With GGA-PBEsol, we obtain for HfTaNb4B8 in C2/m a volume per atom of 10 Å^3/atom.
With DFT-LDA, we obtain for MnRhCoAl in P4₂/mmc, No. 131 a volume per atom of 12 Å^3/atom.